Calculated properties

Cr2AlNbSe6 in R3; DFT (PBEsol); DOS within ~0.2 eV of EF: 0.319 states/eV per atom; spin polarization near EF: -53.22 %; maximum local spin moment: 2.513 μ_B
PtPd2NiSi4 in Pm, +3% uniaxial strain along [010]; AM05; DOS within ~0.2 eV of EF: 0.250 states/eV per atom
orthorhombic Ru3C in Cmcm, under an applied pressure of 6 GPa; r2SCAN+rVV10; DOS within ~0.2 eV of EF: 0.861 states/eV per atom
tetragonal CoSr2O2Br2 in I4/mmm; DFT-LDA; DOS within ~0.2 eV of EF: 0.831 states/eV per atom; spin polarization near EF: -89.20 %; maximum local spin moment: 2.006 μ_B
γ-CuTi; r2SCAN meta-GGA; DOS within ~0.2 eV of EF: 0.566 states/eV per atom; ⟨vF⟩: 4.012 10⁵ m/s
orthorhombic NiPdGe2 in Pmn21, ε_[010] = +3%, uniaxial; DFT (PBE); DOS within ~0.2 eV of EF: 0.290 states/eV per atom
monoclinic PtNbSe2Te2 in P2/m, under an applied pressure of 0.5 GPa; r2SCAN+rVV10; DOS within ~0.2 eV of EF: 0.684 states/eV per atom
orthorhombic GaB3P4 in Imm2, under an applied pressure of 3 GPa; rev-vdW-DF2; DOS within ~0.2 eV of EF: 0.080 states/eV per atom